Simulation summary

* cobalt nickel silicide CoNiSi4 (space group R-3m), neutral Co-site vacancy, 24-atom cell, chemical potentials of the pure elements: MACE-MPA-0 (machine-learned potential) defect formation energy 2.93 eV
* GeBi3SbTe7 (space group P3m1), neutral Te-site vacancy (site 3 of 7), 36-atom cell, chemical potentials of the pure elements: SevenNet-l3i5 (machine-learned potential) (remark: doubtful: it includes the strain energy of another functional's geometry) defect formation energy 1.19 eV
* yttrium scandium indium nitride YSc4InN6 (space group C2), neutral antisite In on the Sc sublattice (site 1 of 4), 36-atom cell, chemical potentials of the pure elements: r2SCAN defect formation energy 4.60 eV
* Ga3AlP3As (space group R3m), neutral Ga vacancy (site 3 of 3), 32-atom cell, from the pure elements: PBE defect formation energy 4.14 eV
* marcasite-type FeSe2 (space group Pnnm), neutral Se interstitial, 24-atom cell, Se-rich: PBE (remark: doubtful) defect formation energy 5.11 eV
* yttrium gallium aluminum nitride YGaAl2N4 (space group P-42m), neutral Y-site vacancy, 32-atom cell, chemical potentials of the pure elements: SevenNet-0 (machine-learned potential) defect formation energy 7.45 eV
* Pd-Cu compound Pd3Cu (space group I4/mmm), neutral Pd-site vacancy (site 1 of 2), 32-atom cell, Pd-rich growth conditions: PBEsol defect formation energy 1.45 eV
* kesterite-type copper zinc silicon selenide, neutral antisite Cu on the Si sublattice, 32-atom cell, chemical potentials of the pure elements: PBE (remark: doubtful: it includes the strain energy of another functional's geometry) defect formation energy 1.11 eV
* Pt2GeSi (space group Pmma), neutral Si vacancy, 32-atom cell, from the pure elements: PBEsol defect formation energy 1.28 eV
* lithium copper indium telluride LiCuIn2Te4 (space group I-4), neutral antisite In on the Li sublattice, in-plane strain: +2% biaxial, plane: (001), cell size: 32 atoms, μi = μi(pure element): PBE+D4 (remark: doubtful: it includes the strain energy of another functional's geometry) defect formation energy 2.52 eV
* Cu3Ge (space group P-6m2), neutral O interstitial, 36-atom cell, Cu-rich: MACE-MPA-0 (machine-learned potential) defect formation energy -1.04 eV
* Sc2Ge2Te5 (space group P-3m1), neutral antisite Te on the Sc sublattice, 36-atom cell, chemical potentials of the pure elements: LDA (remark: doubtful: it includes the strain energy of another functional's geometry) defect formation energy 3.13 eV
* rutile iridium oxide, neutral O self-interstitial, 24-atom cell, Ir-rich growth conditions: LDA (remark: doubtful: it includes the strain energy of another functional's geometry) defect formation energy 4.07 eV
* magnesium cadmium zinc oxide MgCd2Zn3O6 (space group Cm), neutral O-site vacancy (site 1 of 6), 36-atom cell, chemical potentials of the pure elements: r2SCAN defect formation energy 2.59 eV
* tin silicide SnSi11 (space group Cm), neutral Si-site vacancy (site 9 of 11), 36-atom cell, Si-rich growth conditions: PBEsol (remark: doubtful: it includes the strain energy of another functional's geometry) defect formation energy 3.46 eV
* Cd6Se5Te (space group P3m1), neutral Se vacancy (site 2 of 5), 36-atom cell, from the pure elements: r2SCAN defect formation energy 3.13 eV
* WMoSi4 (space group Cmmm), neutral W vacancy, 48-atom cell, from the pure elements: PBE (remark: doubtful: it includes the strain energy of another functional's geometry) defect formation energy 2.94 eV
* antifluorite rubidium telluride (space group Fm-3m), neutral Rb-site vacancy, 24-atom cell, Te-rich growth conditions: PET-OMat-S (machine-learned potential) defect formation energy 0.30 eV
* CrB-type tantalum monoboride, neutral Ta-site vacancy, 28-atom cell, Ta-rich growth conditions: SevenNet-0 (machine-learned potential) defect formation energy 3.53 eV
* zincite (zinc oxide), neutral interstitial Cu atom, 36-atom cell, Zn-rich growth conditions: PBEsol defect formation energy 3.35 eV
* LAO (space group Imma), neutral O-site vacancy (site 2 of 2), 40-atom cell, chemical potentials of the pure elements: SevenNet-0 (machine-learned potential) defect formation energy 7.14 eV
* FeCoNi (space group Imm2), neutral B interstitial, 27-atom cell, from the pure elements: SevenNet-0 (machine-learned potential) defect formation energy -0.04 eV
* WMoS4 (space group P-6m2), neutral Mo vacancy, 24-atom cell, from the pure elements: PBE+D3(BJ) defect formation energy 6.92 eV
* GeIn2Te4, neutral antisite In on the Ge sublattice in a sheet, 28-atom cell, chemical potentials of the pure elements: PBEsol (remark: doubtful: the cell's symmetry or starting geometry may have kept it from a lower structure) defect formation energy -0.50 eV
* SiC (space group R3m), neutral Li interstitial, under +2% of biaxial strain in the (111) plane, 54-atom cell, C-rich: PBEsol (remark: doubtful) defect formation energy 1.45 eV
* GeSi2N4 (space group P2_1/m), neutral N-site vacancy (site 3 of 4), 28-atom cell, chemical potentials of the pure elements: PBE (remark: doubtful: it includes the strain energy of another functional's geometry) defect formation energy 5.05 eV
* SnGe3S2Se2 (space group Pm), neutral Ge-on-S antisite (next to 1 Ge and 2 Sn), 32-atom cell, from the pure elements: rVV10 defect formation energy 2.74 eV
* lead zirconium titanium oxide Pb3ZrTi2O9 (space group Pm), neutral antisite Zr on the Ti sublattice (5-fold site), 30-atom cell, chemical potentials of the pure elements: PET-OMAD-S+D3(BJ) (machine-learned potential) defect formation energy -0.59 eV
* GaAl3P3As (space group R3m), neutral P vacancy (next to 1 Al and 3 Ga), 32-atom cell, from the pure elements: optB88-vdW (remark: doubtful: it includes the strain energy of another functional's geometry) defect formation energy 2.85 eV
* rutile-type silica, neutral interstitial H atom, 24-atom cell, O-rich growth conditions: MACE-MPA-0 (machine-learned potential) defect formation energy 1.72 eV
* Li6O2ClBr (space group P4/mmm), neutral Br vacancy, 40-atom cell, from the pure elements: WC (remark: doubtful: it includes the strain energy of another functional's geometry) defect formation energy 4.30 eV
* germanium disulfide, neutral Ge-site vacancy in a sheet, 36-atom cell, S-rich growth conditions: PBE defect formation energy 3.81 eV